Computed values

| compound | system | method | remark | result |
|---|---|---|---|---|
| F on O's site in amorphous Ga-Zn oxide (Ga:Zn = 1:2) | mean over 4 sites with 1 Ga + 3 Zn around the replaced O | HSE06 hybrid DFT | a learned potential made the glass; not checked against measurements | O vacancy filling energy relative to ½F2 (q = 0 empty, q = +1 filled, E_F at the CBM, negative if exothermic) -3.98 eV; O vacancy filling energy relative to ½F2 (q = +2 empty, q = +1 filled, E_F at the CBM, negative if exothermic) -4.77 eV |
| Cl_O in a-Ga2O3 | at an O site originally bonded to Ga at 1.79 Å, Ga at 1.86 Å, Ga at 1.98 Å | HISS | a learned potential made the glass; not checked against measurements; one site in one model | O vacancy filling energy relative to ½Cl2 (q = 0 empty, q = +1 filled, E_F at the CBM, negative if exothermic) -0.32 eV |
| F on O's site in amorphous In-Ga-Zn oxide (In:Ga:Zn = 1:3:2) | at an O site originally bonded to Ga at 1.82 Å, Ga at 1.88 Å, Zn at 1.94 Å | r2SCAN meta-GGA | a learned potential made the glass; not checked against measurements; one site in one model | O vacancy filling energy relative to ½F2 (q = 0 empty, q = +1 filled, E_F at the CBM, negative if exothermic) -4.34 eV |
| substitutional N on the O site in amorphous Ga-Zn-O (Ga:Zn = 1:5) | at an O site originally bonded to Zn at 1.93 Å, Zn at 1.95 Å, Zn at 1.95 Å, Zn at 2.02 Å | DD-PBE0 | a learned potential made the glass; not checked against measurements, and a related check on crystals missed; one site in one model | O vacancy filling energy relative to ½N2 (q = +2 empty, q = -1 filled, E_F at the CBM, negative if exothermic) -3.36 eV |
| F occupying the oxygen site in amorphous 1:4:1 In-Ga-Zn oxide | at an O site originally bonded to Ga at 1.82 Å, Ga at 2.03 Å, Ga at 2.18 Å, In at 2.34 Å | r2SCAN meta-GGA | a learned potential made the glass; not checked against measurements; one site in one model | O vacancy filling energy relative to ½F2 (q = 0 empty, q = +1 filled, E_F at the CBM, negative if exothermic) -4.57 eV; O vacancy filling energy relative to ½F2 (q = +2 empty, q = +1 filled, E_F at the CBM, negative if exothermic) -4.77 eV |
| Cl on O's site in amorphous InGaZnO4 of low density (5.53 g/cm³) | at an O site originally bonded to Ga at 1.81 Å, Ga at 1.90 Å, In at 2.14 Å | HSE06 (relaxed in HSE06) | a learned potential made the glass; not checked against measurements; one site in one model | O vacancy filling energy relative to ½Cl2 (q = 0 empty, q = +1 filled, E_F at the CBM, negative if exothermic) -1.64 eV; O vacancy filling energy relative to ½Cl2 (q = +2 empty, q = +1 filled, E_F at the CBM, negative if exothermic) -1.41 eV |